DFT results

NbCu2 (Immm, No. 71) was studied in PBEsol (remark: doubtful: it relaxed to a cell whose proportions differ from the given one's by over 8%), where its average DOS within approximately ±0.4 eV of the Fermi level equals 0.541 states/eV per atom. TaRh2 (I41/amd, No. 141) was studied in optB86b-vdW, where its average DOS within approximately ±0.4 eV of the Fermi level equals 0.591 states/eV per atom. Within r2SCAN, a neutral Pd-on-La antisite in La2Ir3PdAl4 (P-4m2) (40-atom cell) is found to have an average DOS within approximately ±0.4 eV of the Fermi level of 0.522 states/eV per atom. AuCu2SbS4 (Fmm2, No. 42) was studied in LDA, where its average DOS within approximately ±0.4 eV of the Fermi level equals 0.276 states/eV per atom. Pt2Ni2GeSi (P4mm, No. 99) was studied in r2SCAN+rVV10, where its average DOS within approximately ±0.4 eV of the Fermi level equals 0.184 states/eV per atom. A neutral missing nickel atom (VNi) (site 5 of 5) in MnNi14As (P4/mmm, No. 123) (32-atom cell) was studied in PBEsol, where its average DOS within approximately ±0.4 eV of the Fermi level equals 1.395 states/eV per atom, its spin polarization P close to the Fermi level equals -35.42 %, its total magnetization of the cell equals 18.71 μB and its highest spin magnetic moment among all atomic sites equals 3.190 μB. Within PBEsol, neutral antisite niobium on the titanium sublattice (NbTi) in Ti3Nb2Ge3 (P63/mcm, No. 193) (32-atom cell) is found to have an average DOS within approximately ±0.4 eV of the Fermi level of 0.743 states/eV per atom. Within r2SCAN-L, molybdenum incorporated on the vanadium sublattice (Mo_V) in VNi2Si3 (P-4m2, No. 115) (1 in 4) is found to have an average DOS within approximately ±0.4 eV of the Fermi level of 0.632 states/eV per atom. Within HSE06, neutral antisite gallium on the magnesium sublattice (GaMg) in Mg2AgGa8 (P4/mmm, No. 123) (33-atom cell) is found to have an average DOS within approximately ±0.4 eV of the Fermi level of 0.326 states/eV per atom. Within HSE06, TiNb2C2 (C2/c, No. 15) is found to have an average DOS within approximately ±0.4 eV of the Fermi level of 0.397 states/eV per atom. Within r2SCAN, titanium incorporated on the hafnium sublattice (TiHf) (8-fold site) in Hf5Ge3 (P63/mcm, No. 193) (5% Ti) is found to have an average DOS within approximately ±0.4 eV of the Fermi level of 0.467 states/eV per atom. Si substituting for Ga in Nb5GaSb2 (C2/c) (1 in 4) was studied in r2SCAN, where its average DOS within approximately ±0.4 eV of the Fermi level equals 0.544 states/eV per atom. Within optB86b-vdW, cadmium incorporated on the aluminum sublattice (CdAl) in FeAl (iron monoaluminide) (Pm-3m, No. 221) (1 in 16) is found to have an average DOS within approximately ±0.4 eV of the Fermi level of 1.175 states/eV per atom, a spin polarization P close to the Fermi level of -51.65 %, a total magnetization of the cell of 11.16 μB and a highest spin magnetic moment among all atomic sites of 1.246 μB. A neutral interstitial hydrogen atom (H_i) in Y8CTe3S3 (R-3m, No. 166) (30-atom cell) was studied in GAM, where its average DOS within approximately ±0.4 eV of the Fermi level equals 0.393 states/eV per atom. Within LAK, a neutral missing platinum atom (VPt) (next to 10 Pt and 2 W) in WPt5 (R32, No. 155) (24-atom cell) is found to have an average DOS within approximately ±0.4 eV of the Fermi level of 0.774 states/eV per atom. Within GFN1-xTB (tight binding), a neutral missing silicon atom (VSi) (site 2 of 13) in Ge2Si13C (Cm, No. 8) (32-atom cell) is found to have an average DOS within approximately ±0.4 eV of the Fermi level of 0.350 states/eV per atom. Within rMGGAC, a neutral O interstitial in VW2CN2 (P3m1) (24-atom cell) is found to have an average DOS within approximately ±0.4 eV of the Fermi level of 0.339 states/eV per atom. Aluminum incorporated on the tin sublattice (AlSn) (site 1 of 4) in SrY2Sn9 (P4/mmm, No. 123) (1 in 18) was studied in r2SCAN-L, where its average DOS within approximately ±0.4 eV of the Fermi level equals 0.466 states/eV per atom. Within r2SCAN, silver incorporated on the platinum sublattice (AgPt) in SrMg2PtSi (I4mm, No. 107) (1 in 5) is found to have an average DOS within approximately ±0.4 eV of the Fermi level of 0.381 states/eV per atom. Within PBEsol, substitutional sodium (NaTa) in bcc tantalum metal (1 in 32) is found to have an average DOS within approximately ±0.4 eV of the Fermi level of 1.259 states/eV per atom. In5N2PAs2 (Imm2, No. 44) was studied in PBEsol, where its average DOS within approximately ±0.4 eV of the Fermi level equals 0.052 states/eV per atom. Within r2SCAN, a neutral missing germanium atom (VGe) in Nb2Ge (I4/mcm, No. 140) (24-atom cell) is found to have an average DOS within approximately ±0.4 eV of the Fermi level of 0.733 states/eV per atom. SrMgGa (Pnma) was studied in LAK, where its average DOS within approximately ±0.4 eV of the Fermi level equals 0.632 states/eV per atom. Within SG4, As substituting for N (next to 3 Mo and 3 V) in V3Mo5N8 (P-3m1) (1 in 16) is found to have an average DOS within approximately ±0.4 eV of the Fermi level of 0.481 states/eV per atom.